First-principles data

Compound; Symmetry; System; Functional; Remark; Result
Ta₂Be; I4/mcm, No. 140; r2SCAN-relaxed structure; PBEsol + Boltzmann transport with a constant mean free path; the same calculation in r2SCAN missed its lab check; "ordinary low-field Hall coefficient RH for B ∥ a at 295 K (negative for electrons) 1.81 ×10⁻¹⁰ m³/C; normal Hall coefficient at 295 K in a weak magnetic field parallel to c (negative for n-type conduction) 3.86 ×10⁻¹⁰ m³/C; direction-averaged initial slope dρ_H/dB of the ordinary Hall resistivity at 295 K (negative if electron-like) 2.49 ×10⁻¹⁰ m³/C"
B2 ScRu; -; r2SCAN-relaxed structure; LAK + Boltzmann transport with a constant relaxation time; the same calculation in r2SCAN missed its lab check on Hall coefficients for a constant mean free path; low-field Hall coefficient R0 at T = 295 K 0.477 ×10⁻¹⁰ m³/C
B2 LaZn; -; r2SCAN-relaxed structure; r2SCAN + SOC + Boltzmann transport with a constant relaxation time; "the same calculation in r2SCAN missed its lab check on Hall coefficients for a constant mean free path; the lattice has imaginary phonons at 295 K in one or more functionals"; low-field Hall coefficient R0 at T = 295 K -2.82 ×10⁻¹⁰ m³/C
vasilite (Pd₁₆S₇); -; r2SCAN-relaxed structure; r2SCAN + Boltzmann transport with a constant relaxation time; this method missed its lab check on Hall coefficients for a constant mean free path; low-field Hall coefficient R0 at T = 295 K 13.2 ×10⁻¹⁰ m³/C
BaCu₄As₂; R3̄m, No. 166; r2SCAN-relaxed structure; PBEsol + Boltzmann transport with a constant mean free path; the same calculation in r2SCAN missed its lab check; "ordinary low-field Hall coefficient RH for B ∥ a at 295 K (negative for electrons) -6.80 ×10⁻¹⁰ m³/C; normal Hall coefficient at 295 K in a weak magnetic field parallel to c (negative for n-type conduction) 7.25 ×10⁻¹⁰ m³/C; direction-averaged initial slope dρ_H/dB of the ordinary Hall resistivity at 295 K (negative if electron-like) -2.11 ×10⁻¹⁰ m³/C"
TiCu₄; Pnma, No. 62; after r2SCAN structural relaxation, unit cell with b < a < c; PBEsol + Boltzmann transport with a constant relaxation time; "the same calculation in r2SCAN missed its lab check on Hall coefficients for a constant mean free path; a component's sign depends on the scattering that is assumed"; "ordinary low-field Hall coefficient RH for B ∥ a at 295 K (negative for electrons) -5.12 ×10⁻¹⁰ m³/C; ordinary low-field Hall coefficient RH for B ∥ b at 295 K (negative for electrons) -1.30 ×10⁻¹⁰ m³/C; normal Hall coefficient at 295 K in a weak magnetic field parallel to c (negative for n-type conduction) -2.15 ×10⁻¹⁰ m³/C; direction-averaged initial slope dρ_H/dB of the ordinary Hall resistivity at 295 K (negative if electron-like) -2.86 ×10⁻¹⁰ m³/C"
La5RuPb3; P63/mcm; r2SCAN structure; HSE06 + Boltzmann transport with a constant relaxation time; "the same calculation in r2SCAN missed its lab check on Hall coefficients for a constant mean free path; the mean Hall coefficient's sign depends on the scattering that is assumed; so anisotropic that a polycrystal's value can lie far from the mean"; "ordinary low-field Hall coefficient RH for B ∥ a at 295 K (negative for electrons) -4.07 ×10⁻¹⁰ m³/C; normal Hall coefficient at 295 K in a weak magnetic field parallel to c (negative for n-type conduction) 0.850 ×10⁻¹⁰ m³/C; direction-averaged initial slope dρ_H/dB of the ordinary Hall resistivity at 295 K (negative if electron-like) -2.43 ×10⁻¹⁰ m³/C"
shandite-type Pd₃Pb₂Se₂; -; r2SCAN-relaxed structure; PBEsol + Boltzmann transport with a constant mean free path; "the same calculation in r2SCAN missed its lab check; the mean Hall coefficient's sign depends on the scattering that is assumed"; "ordinary low-field Hall coefficient RH for B ∥ a at 295 K (negative for electrons) -3.17 ×10⁻¹⁰ m³/C; normal Hall coefficient at 295 K in a weak magnetic field parallel to c (negative for n-type conduction) 8.45 ×10⁻¹⁰ m³/C; direction-averaged initial slope dρ_H/dB of the ordinary Hall resistivity at 295 K (negative if electron-like) 0.707 ×10⁻¹⁰ m³/C"
LuPtIn; P6̄2m, No. 189; r2SCAN-relaxed structure; r2SCAN + SOC + Boltzmann transport with a constant relaxation time; "the same calculation in r2SCAN missed its lab check on Hall coefficients for a constant mean free path; so anisotropic that a polycrystal's value can lie far from the mean"; "ordinary low-field Hall coefficient RH for B ∥ a at 295 K (negative for electrons) 3.14 ×10⁻¹⁰ m³/C; normal Hall coefficient at 295 K in a weak magnetic field parallel to c (negative for n-type conduction) 18.7 ×10⁻¹⁰ m³/C; direction-averaged initial slope dρ_H/dB of the ordinary Hall resistivity at 295 K (negative if electron-like) 8.31 ×10⁻¹⁰ m³/C"
YMgPd; P6̄2m, No. 189; r2SCAN-relaxed structure; r2SCAN + SOC + Boltzmann transport with a constant relaxation time; "the same calculation in r2SCAN missed its lab check on Hall coefficients for a constant mean free path; the mean Hall coefficient's sign depends on the scattering that is assumed; so anisotropic that a polycrystal's value can lie far from the mean"; "ordinary low-field Hall coefficient RH for B ∥ a at 295 K (negative for electrons) -1.02 ×10⁻¹⁰ m³/C; normal Hall coefficient at 295 K in a weak magnetic field parallel to c (negative for n-type conduction) -9.53 ×10⁻¹⁰ m³/C; direction-averaged initial slope dρ_H/dB of the ordinary Hall resistivity at 295 K (negative if electron-like) -3.86 ×10⁻¹⁰ m³/C"
Zr₂NiAs₂; P6₃/mmc, No. 194; r2SCAN-relaxed structure; HSE06 + Boltzmann transport with a constant relaxation time; the same calculation in r2SCAN missed its lab check on Hall coefficients for a constant mean free path; "ordinary low-field Hall coefficient RH for B ∥ a at 295 K (negative for electrons) -38.4 ×10⁻¹⁰ m³/C; normal Hall coefficient at 295 K in a weak magnetic field parallel to c (negative for n-type conduction) -28.5 ×10⁻¹⁰ m³/C; direction-averaged initial slope dρ_H/dB of the ordinary Hall resistivity at 295 K (negative if electron-like) -35.1 ×10⁻¹⁰ m³/C"
Lu₂ReC₂; Pnma, No. 62; after r2SCAN structural relaxation, unit cell with b < a < c; HSE06 + Boltzmann transport with a constant mean free path; the same calculation in r2SCAN missed its lab check; "ordinary low-field Hall coefficient RH for B ∥ a at 295 K (negative for electrons) -2.29 ×10⁻¹⁰ m³/C; ordinary low-field Hall coefficient RH for B ∥ b at 295 K (negative for electrons) 14.0 ×10⁻¹⁰ m³/C; normal Hall coefficient at 295 K in a weak magnetic field parallel to c (negative for n-type conduction) -0.928 ×10⁻¹⁰ m³/C; direction-averaged initial slope dρ_H/dB of the ordinary Hall resistivity at 295 K (negative if electron-like) 3.60 ×10⁻¹⁰ m³/C"